DFT results

Crystal; Space group; Method; Remark; Calculated bandgap [eV]
hexagonal Ba₃Fe₂TeO₉; P6₃mc; HSE; -; 3.85
orthorhombic Sb₂Te; Cmcm; HSE; -; 0.00
monoclinic KLiPbF₄; P2₁/m; r²SCAN; -; 4.87
hexagonal FrAs₄O₆Cl; P6/mmm; HSE; -; 4.71
orthorhombic Y₃O₂(SeO₃)₂Cl; Pnma; r²SCAN; -; 4.83
rhombohedral Sr₂LaIrO₆; R3̄; HSE; -; 1.10
monoclinic Cu₂GeTe₃; Cc; r2SCAN+rVV10; -; 0.00
orthorhombic Hg₂GeO₄; Fddd; HSE; -; 2.48
CaNiZn2; Cmcm; r²SCAN; -; 0.00
CaZrO3; R3c; GW (G0W0@r2SCAN); -; 6.73
rhombohedral Rb₃Pm₃ZrS₈; R3̄m; HSE; 4f levels left out; 2.72
AsTeO5; C2/c; r²SCAN; -; 0.00